Simulation summary

Cu2Pd8Nb (C2/m, No. 12); DFT (r2SCAN); imaginary part of the interband dielectric function at 3 eV: 16; imaginary part of the interband dielectric function at 5 eV: 5.8
La2Pd2Ag (P4/mbm); DFT (r2SCAN); La 5d orbital occupancy per atom: 2.1; normalized first moment of the occupied La 5d projected density of states about EF: -2.27 eV; La 4f orbital occupancy per atom: 0.2; normalized first moment of the occupied La 4f projected density of states about EF: -2.38 eV; Pd 4d orbital occupancy per atom: 9.2; normalized first moment of the occupied Pd 4d projected density of states about EF: -3.33 eV
Ac3MnAlS7 (P63); DFT (r2SCAN); formation energy per atom: -2.10 eV atom⁻¹
AmCdBa2O6 (Fm-3m, No. 225); DFT (r2SCAN); electron DOS mass mde: 18 m0; CB effective density of states at room temperature: 1.9e+21 cm⁻³; energy offset of the next same-spin conduction band: 0.72 eV; effective mass of a hole (m*h): 5.9 m0; hole DOS effective mass: 7.0 m0; effective valence band density of states (300 K): 4.7e+20 cm⁻³
Sn3SeS2 (Immm); r²SCAN+rVV10; reflectivity at 450 nm: 63 %; reflectivity at 550 nm: 58 %; reflectivity at 633 nm: 56 %; reflectivity at 650 nm: 56 %
ZnGeS3O12 (R3c, No. 161); DFT (r2SCAN); electron DOS mass mde: 0.48 m0; CB effective density of states at room temperature: 8.3e+18 cm⁻³; energy difference between the first and second conduction bands: 2.52 eV; effective mass of a hole (m*h): 20 m0; hole DOS effective mass: 26 m0; effective valence band density of states (300 K): 3.4e+21 cm⁻³
CuPt2Fe (P4/mmm, No. 123); DFT (r2SCAN); largest local spin moment inside an integration sphere: 3.50 Bohr magnetons
ordered K1.5Li0.5BeH4 (P-3m1, No. 164); DFT (r2SCAN); K 3p orbital occupancy per atom: 6.0; normalized first moment of the occupied K 3p projected density of states about the VBM: -12.15 eV; H 1s orbital occupancy per atom: 1.2; normalized first moment of the occupied H 1s projected density of states about the VBM: -1.42 eV
Y2InP (R-3m); r²SCAN+rVV10; ρ × λ (worst axis): 28.1 ×10⁻¹⁶ Ω m²
EuYbSi4N7 (P63mc); DFT (r2SCAN); reflectivity at 450 nm: 18 %; reflectivity at 550 nm: 17 %; reflectivity at 633 nm: 16 %; reflectivity at 650 nm: 16 %
C2H5LiO2 (Pbca); r²SCAN+rVV10 shifted to the HSE06 gap; static index of refraction (electronic only): 1.55; electronic dielectric constant: 2.42; index of refraction at 589 nm: 1.57; long-wavelength birefringence: 0.019; birefringence value (Δn) at λ = 589 nm: 0.020; Abbe number (νd): 67
Ga2PtNiCo2Mn2 (P-4m2, No. 115); DFT (r2SCAN); Mn 3d partial density of states at the Fermi level per eV per Mn atom: 0.26; Co 3d partial density of states at the Fermi level per eV per Co atom: 0.25; Ni 3d partial density of states at the Fermi level per eV per Ni atom: 0.16; Pt 5d partial density of states at the Fermi level per eV per Pt atom: 0.15; Ga 4s partial density of states at the Fermi level per eV per Ga atom: 0.033; Ga 4p partial density of states at the Fermi level per eV per Ga atom: 0.20